Simulation summary

With r2SCAN+rVV10, we obtain for Cs3PuSe6Y2 (No. 12) a site moments (Pu) of 4.83 μB. Calculations on Cr2PuS6Tl3 (No. 12) with r2SCAN yield a site moments (Cr) of 2.85 μB and a site moments (Pu) of 4.65 μB. With r2SCAN, we obtain for F9Fr3Hg2Rb (No. 164) a site moments (Hg) of 0.16 μB. Calculations on I8Mn2Rb3 (No. 166) with r2SCAN+U+rVV10 yield a site moments (Mn) of 4.38 μB. With r2SCAN, we obtain for PbIr2O6 (P-31m) a site moments (Ir) of 0.43 μB and a site moments (O) of 0.12 μB. Calculations on CeK2LaS4 (No. 10) with r2SCAN+rVV10 yield a site moments (Ce) of 0.99 μB. Calculations on Co4Ge2Sn4Y (No. 121) with r2SCAN yield a site moments (Co) of 0.39 μB. With r2SCAN, we obtain for CGa2Ti6 (No. 225) a site moments (Ti) of 0.27 μB and a site moments (Ga) of -0.03 μB. Calculations on EuH6KMn (No. 216) with r2SCAN yield a site moments (Eu) of 6.74 μB and a site moments (Mn) of -1.49 μB. With r2SCAN+rVV10, we obtain for MnTaTe4 (No. 12) a site moments (Mn) of 3.92 μB and a site moments (Ta) of 0.35 μB. Calculations on Ag3F12K4Rb (No. 204) with r2SCAN yield a site moments (Ag) of 0.36 μB and a site moments (F) of 0.07 μB. Calculations on AmCu2La3O8 (No. 99) with r2SCAN yield a site moments (Am) of 5.15 μB.